First-principles data

* α′-InAg3 in #221, under biaxial strain of +1.6% in the (111) plane, other dimensions fixed: PBE+D3(BJ) (remark: doubtful) density of states N(E) averaged over approximately EF ± 0.2 eV 0.309 states/eV per atom